First-principles data

perovskite GdScO3, (001) film at 0% biaxial strain, space group Pnma
functional: r2SCAN+rVV10
remark: not checked against measurements; functionals give different space groups
mean bond length of Gd: 2.358 Å
shortest bond of Gd: 2.245 Å
effective coordination number of Gd: 6
largest displacement of Gd from its ideal site: 0.37 Å
mean bond length of Sc: 2.094 Å
shortest bond of Sc: 2.077 Å

IL-type (ilmenite) GdAlO3, stress-free, space group R-3
functional: r2SCAN+rVV10
remark: not checked against measurements; the ilmenite-type cell's phonons weren't tested
mean bond length of Gd: 2.274 Å
effective coordination number of Gd: 5.5
mean bond length of Al: 1.940 Å
effective coordination number of Al: 5.9